DFT results

formula, space group, theory, density of states N(E) averaged over approximately E_F ± 0.4 eV [states/eV per atom]
NbWMo6, P4/mmm, LAK, 0.453